(2×1) Si(100) with H on every dimer atom, one each, etch step Cl2(g) → Cl (held as an anion, near the surface but with no covalent bond to it) + Cl (on a further Si and a further Si), with the surface's Si-Si parted (the first reaction of Cl2 near the Si-Si back bond of (*Si)2SiCl2; once the site has reacted with 1 HCl), 1.18 nm² surface cell by transition-state theory on rev-vdW-DF2//r²SCAN+rVV10 (remark: r2SCAN+rVV10 missed its lab check on barriers; a lower path may exist; another bond may react more easily) → common logarithm of the reaction frequency per free site in s⁻¹ at 25 °C, gas supplied at 1 Torr 1.1, common logarithm of the reaction frequency per free site in s⁻¹ at 250 °C, gas supplied at 1 Torr 1.5, common logarithm of the reaction frequency per free site in s⁻¹ at 600 °C, gas supplied at 1 Torr 1.9, log10 of the unimolecular rate constant in s⁻¹ at 25 °C, adsorbed state to transition state 6.4, log10 of the unimolecular rate constant in s⁻¹ at 250 °C, adsorbed state to transition state 8.6, log10 of the unimolecular rate constant in s⁻¹ at 600 °C, adsorbed state to transition state 9.8
Si0.5Ge0.5(100), with OH on each dimer's Si and H on its Ge, on alternate sides of the row, etch step (*Ge)(*GeH)(*Si)Si(OH) + HBr(g) → (*Ge)(*GeH)SiBr(OH) + *SiH (HBr breaking the Si-Si back bond), at the Si that starts bonded to O at 1.66, Si at 2.36, Ge at 2.40 and Ge at 2.47 Å, whose 2.36 Å bond breaks, 1.22 nm² cell by transition-state theory on RPBE//r²SCAN+rVV10 (remark: r2SCAN+rVV10 missed its lab check on barriers; a lower path may exist; one random arrangement of the alloy; other bonds change too) → decadic logarithm of the barrier-crossing frequency per vacant site in s⁻¹ from the gas at 1 Torr and 25 °C -18.6, decadic logarithm of the barrier-crossing frequency per vacant site in s⁻¹ from the gas at 1 Torr and 250 °C -9.6, decadic logarithm of the barrier-crossing frequency per vacant site in s⁻¹ from the gas at 1 Torr and 600 °C -4.7
amorphous SiO$_2$ with 4.1 × 10¹⁴ OH groups/cm², reaction O-H* + InMe3 → O-InMe2* + CH4 (first ligand exchange), 1.45 nm² supercell by transition-state theory on HSE06-D3(BJ)//r²SCAN+rVV10 with a CCSD(T) cluster correction (remark: r2SCAN+rVV10 missed its lab check on barriers; one patch of a glass that a learned potential made) → log10 of the number of barrier crossings per second per free site from the gas at 1 Torr and 400 °C 4.0, common logarithm of the rate coefficient in s⁻¹ for reaction from the adsorbed state at T = 100 °C 9.4, common logarithm of the rate coefficient in s⁻¹ for reaction from the adsorbed state at T = 200 °C 10.1, common logarithm of the rate coefficient in s⁻¹ for reaction from the adsorbed state at T = 300 °C 10.5, common logarithm of the rate coefficient in s⁻¹ for reaction from the adsorbed state at T = 400 °C 10.9
clean Si(001)-2×1, with one C atom in the nearest like top site that isn't bonded to the site, reaction SiH4(g) → SiH3* + H* (dissociative adsorption) at the two atoms of one dimer (bare Si and bare Si), 2.36 nm² cell by transition-state theory on rev-vdW-DF2//r²SCAN+rVV10 (remark: r2SCAN+rVV10 missed its lab check on barriers) → log10 of the number of barrier crossings per second per free site from the gas at 1 Torr, 400 °C 2.9, log10 of the number of barrier crossings per second per free site from the gas at 1 Torr, 600 °C 3.0, log10 of the number of barrier crossings per second per free site from the gas at 1 Torr, 800 °C 3.0, log10 of the number of barrier crossings per second per free site from the gas at 1 Torr, 1000 °C 3.1, log10 of the rate coefficient in s⁻¹ for crossing the barrier out of the adsorbed state at 400 °C 10.1, log10 of the rate coefficient in s⁻¹ for crossing the barrier out of the adsorbed state at 600 °C 10.5
otherwise H-terminated Ge(001)-(2×1), reaction NH3(g) → NH2* + H* (dissociative adsorption) at the two atoms of one dimer (bare Ge and bare Ge), 2.56 nm² surface cell by transition-state theory on rev-vdW-DF2//r²SCAN+rVV10 (remark: r2SCAN+rVV10 missed its lab check on barriers) → log10 of the number of barrier crossings per second per free site from the gas at 1 Torr, 300 °C 0.1, log10 of the number of barrier crossings per second per free site from the gas at 1 Torr, 400 °C 0.4, log10 of the number of barrier crossings per second per free site from the gas at 1 Torr, 500 °C 0.7, log10 of the rate coefficient in s⁻¹ for crossing the barrier out of the adsorbed state at 300 °C 2.4, log10 of the rate coefficient in s⁻¹ for crossing the barrier out of the adsorbed state at 400 °C 3.8, log10 of the rate coefficient in s⁻¹ for crossing the barrier out of the adsorbed state at 500 °C 4.9
amorphous InGaZnO4 with 6.9 OH per nm², reaction O-SnMe3* + H2O → O-SnMe2(OH)* + CH4 (co-reactant's ligand exchange; following O-H* + SnMe4 → O-SnMe3* + CH4; the grafted Sn is bonded to one O of the surface), 1.16 nm² cell by transition-state theory on HSE06-D3(BJ)//r²SCAN+rVV10 (remark: r2SCAN+rVV10 missed its lab check on barriers; a lower path may exist; one patch of a glass that a learned potential made) → log10 of the number of barrier crossings per second per free site from the gas at 1 Torr, 100 °C -9.8, log10 of the number of barrier crossings per second per free site from the gas at 1 Torr, 200 °C -7.4, log10 of the number of barrier crossings per second per free site from the gas at 1 Torr, 300 °C -5.8, log10 of the number of barrier crossings per second per free site from the gas at 1 Torr, 400 °C -4.6, log10 of the rate coefficient in s⁻¹ for crossing the barrier out of the adsorbed state at 100 °C -7.6, log10 of the rate coefficient in s⁻¹ for crossing the barrier out of the adsorbed state at 200 °C -3.4